First-principles data

trigonal WSnZnO6 (P-31c); DFT (r2SCAN) (remark: doubtful); harmonic mean of the directional hole effective masses: 3.035 mₑ
monoclinic La6SbBi2As3 (C2); DFT-PBEsol; average distance from Bi to its 6 nearest neighbors: 3.223 Å; average distance from As to its 6 nearest neighbors: 3.104 Å
cubic rhenium trioxide (Pm-3m), Br substitutional on O (Br_O), 1 in every 24 substituted; HSEsol; density of electronic states g(E) within roughly 0.4 eV on either side of the Fermi level: 0.211 states/eV per atom
monoclinic ScGeTe3 (P2_1/m), nanosheet, 1-layer-thick film; hybrid DFT (HSE06); vacuum work function: 5.48 eV